First-principles data

HSE predicts that MgScCu4 [F-43m] (+1% uniaxial strain along [111]) has a density of states within about 0.2 eV of the Fermi level of 0.422 states/eV per atom, an energy relative to the unstrained cell of 0.680 meV/atom and a uniaxial stress, positive in tension of 1.491 GPa.